Within DFT-PBE, the (110) surface plane of tetragonal FePt$_2$Ni (P4/mmm, No. 123) (3.8-Å-thick slab) is found to have a net spin moment of 1.24 μB/atom.
Within DFT-PBEsol, the (100) surface of Fe2As (P4/nmm) (8.9 Å film) is found to have a net spin moment of 1.29 μB/atom.
The (110) surface plane of L10 NiPd (11.5-Å-thick slab) was studied in DFT-PBE, where its net spin moment equals 0.54 μB/atom.
Experiment gives NiPt (disordered, Fm-3m) a saturation moment per atom of 0.25 μB (disordered, vibrating sample magnetometer). L10 NiPt (P4/mmm, No. 123) was studied in DFT-PBEsol (remark: doubtful), where its net spin moment equals 0.47 μB/atom.
Within SCAN, Ti2AlGaO6 (R3) is found to have a net spin moment of 0.20 μB/atom.
brucite-type H$_2$FeO$_2$ was studied in HSE03, where its net spin moment equals 0.80 μB/atom.
The (110) surface plane of tetragonal Ru$_2$PtCoAl$_2$ (P4mm, No. 99) (8.2-Å-thick slab) was studied in DFT-PBE, where its net spin moment equals 0.39 μB/atom.
cubic FeAl (Pm-3m, No. 221) was studied in DFT-PBE, where its net spin moment equals 0.36 μB/atom.
tetragonal TiVFe$_2$ (P4/mmm, No. 123) was studied in DFT-PBEsol, where its net spin moment equals 0.16 μB/atom.
monoclinic Ir$_2$Co$_3$ (C2/m, No. 12) was studied in RPBE, where its net spin moment equals 1.08 μB/atom.
Within HSE03, a free-standing 2D crystal of orthorhombic CoCrS$_2$Br$_2$ (Pmm2, No. 25) (layer count 2) is found to have a net spin moment of 0.50 μB/atom.
cubic GeFe$_2$O$_4$ (Fd-3m, No. 227) was studied in SCAN, where its net spin moment equals 1.14 μB/atom.
As measured, CoFe (CuZn type, Pm-3m) has a saturation moment per atom of 2.35 μB (0 K, ordered state). orthorhombic CoFe (Cmme, No. 67) was studied in DFT-PBEsol, where its net spin moment equals 2.10 μB/atom.
Within DFT-PBEsol, the (110) surface plane of cubic CoNiSi (F-43m, No. 216) (5.7-Å-thick slab) is found to have a net spin moment of 0.49 μB/atom.
Within DFT-PBE, the (010) surface plane of monoclinic FeCoB$_2$ (P2$_1$/m, No. 11) (6.0-Å-thick slab) is found to have a net spin moment of 0.28 μB/atom.
Experiment gives GdN (Fm-3m) a saturation moment per atom of 3.3 μB (0 K). Within DFT (LDA), GdN (Fm-3m) is found to have a net spin moment of 3.50 μB/atom.
Within WC, the (11-20) surface plane of hexagonal ordered FeSe$_{0.5}$Te$_{0.5}$ (P-6m2, No. 187) (6.0-Å-thick slab) is found to have a net spin moment of 1.17 μB/atom.
Within DFT-PBE, the (100) surface plane of C38-type MnAlGe (9.6-Å-thick slab) is found to have a net spin moment of 0.74 μB/atom.
Within DFT-PBEsol, the (11-20) surface plane of hexagonal CoZn (P-6m2, No. 187) (3.8-Å-thick slab) is found to have a net spin moment of 0.71 μB/atom.
In experiments on FeNi3 (Pm-3m), the saturation moment per atom is 1.22 μB (single crystal, 300 K, atomically ordered, volume magnetization). L12 FeNi$_3$ was studied in DFT-PBEsol, where its net spin moment equals 1.19 μB/atom.
orthorhombic Pd$_2$Ni$_3$ (Immm, No. 71) was studied in DFT-PBEsol, where its net spin moment equals 0.55 μB/atom.
MnSe (P63/mmc) was studied in DFT (LDA) (remark: not the ground state), where its net spin moment equals 1.80 μB/atom.
Within DFT-PBEsol, the (110) surface plane of orthorhombic Co$_2$PdNi (Pmmm, No. 47) (6.2-Å-thick slab) is found to have a net spin moment of 1.19 μB/atom.
The (101) surface plane of tetragonal BaMn$_2$P$_2$ (I4/mmm, No. 139) (10.8-Å-thick slab) was studied in DFT-PBEsol, where its net spin moment equals 0.75 μB/atom.
Within DFT-PBEsol, the (100) surface plane of tetragonal SrFePdGe$_2$ (I-4m2, No. 119) (6.4-Å-thick slab) is found to have a net spin moment of 0.36 μB/atom.
A free-standing 2D crystal of orthorhombic Cr$_2$SbBr$_2$I (Pmm2, No. 25) (1L) was studied in DFT (LDA), where its net spin moment equals 1.11 μB/atom.
A (001) film of Ti2Zn (about 11 Å thick, with Hf for the outermost Ti) was studied in DFT-PBEsol, where its net spin moment equals 0.10 μB/atom.
A film with its surfaces parallel to the (010) planes of CrAs (thickness ≈ 7 Å, P substituted for the outermost As) was studied in DFT-PBE, where its net spin moment equals 1.28 μB/atom.
Within r2SCAN+rVV10, the (010) surface plane of monoclinic Nb$_2$Cr$_2$CN (P2$_1$/m, No. 11) (7.6-Å-thick slab) (remark: doubtful) is found to have a net spin moment of 0.27 μB/atom.
CaMnZn2 (P4/nmm) was studied in DFT-PBEsol, where its net spin moment equals 0.74 μB/atom.
TiVCo4Sn2 (P4/mmm) was studied in WC (remark: doubtful: the smearing may have much effect on the result), where its net spin moment equals 0.60 μB/atom.
rhombohedral CrMn$_3$O$_8$ (R-3m, No. 166) was studied in PBE+D3(BJ), where its net spin moment equals 0.92 μB/atom.